{"compound": "La4BiPSe2", "space_group": "P2/m", "method": "r²SCAN+rVV10", "5d orbital population per La atom (occupied states)": 2.0, "4f orbital population per La atom (occupied states)": 0.2, "occupied La 4f band centre relative to EF [eV]": -2.14, "6s orbital population per Bi atom (occupied states)": 1.5, "occupied Bi 6s band centre relative to EF [eV]": -10.81, "6p orbital population per Bi atom (occupied states)": 3.6}
{"compound": "RbNdO2", "space_group": "R-3m", "method": "DFT-r2SCAN", "Vzz at the Rb nucleus [×10²¹ V/m²]": -9.63, "asymmetry parameter η of the Rb EFG tensor": 0.00, "magnitude of CQ(Rb) [MHz]": 31.1, "highest Rb NQR frequency [MHz]": 15.5, "Vzz at the O nucleus [×10²¹ V/m²]": 0.55, "asymmetry parameter η of the O EFG tensor": 0.00}
{"compound": "Sr2Ca4Sb3F2", "space_group": "I4/mmm", "method": "r²SCAN+rVV10", "bandgap calculated with spin–orbit coupling (SOC) [eV]": 0.00}
{"compound": "potassium copper phosphate (KCuPO4)", "space_group": "P2_1", "method": "DFT-r2SCAN", "bulk-to-shear modulus ratio": 2.21, "compressional wave velocity [km/s]": 5.11, "shear sound velocity [km/s]": 2.72, "average sound velocity [km/s]": 3.04, "Debye temperature [K]": 374, "minimum lattice contribution to the thermal conductivity [W/m·K]": 1.0}